First-principles data

r2SCAN gives Mg2IrO4 (C2221) a density of 6.62 g cm⁻³, an energy relative to the most stable decomposition products of 75 meV atom⁻¹ and a cohesive energy (E_coh) of 5.16 eV per atom.